formula  symmetry  system  method  remark  γ_surf [J m⁻²]
B2 nickel monoaluminide (110)  -  12.3 Å thick film  WC  doubtful: it includes the strain energy of another functional's geometry  1.81
Ge1 S1 Se1 Sn1 (11-20)  No. 160  6.0 Å thick film  PBEsol  -  0.42
Al1 Ga1 Sb2 (11-20)  No. 160  4.3 Å thick film  PET-MAD-S 1.6 (machine-learned potential)  -  0.52
O3-type NaRuO2 (11-20)  -  4.7 Å thick film  PET-OMat-S (machine-learned potential)  -  1.14
L10 AuCu  P4/mmm  (110) surface, 10.1 Å film  PET-OMAD-S (machine-learned potential)  -  1.42
wurtzite indium nitride (10-10)  No. 186  9.3 Å thick film  PET-MAD-S 1.6 (machine-learned potential)  -  1.39
Ge1 O4 Ti1 (001)  No. 88  10.2 Å thick film  MS2  doubtful: it includes the strain energy of another functional's geometry  0.40
Ag1 Au1 In1 (110)  No. 216  11.3 Å thick film  PBE+D4  doubtful: it includes the strain energy of another functional's geometry  0.93